Task: estimate the DFT (r2SCAN) result for ordered In$_{0.5}$Ga$_{0.5}$P$_{0.5}$Sb$_{0.5}$ (P222$_{1}$).
Answer: onset of strong absorption (10 per μm) 1.582 eV, reflectance at 589 nm 34.36 %, refractive index at 589 nm 3.671, extinction coefficient at 589 nm 0.744, refractive index at 193 nm 1.112 and extinction coefficient at 193 nm 2.426

Q: What does SOGGA give for cubic antiperovskite Ca$_{3}$GeO (Pm-3m)?
A: The formation energy is -1.59 eV/atom.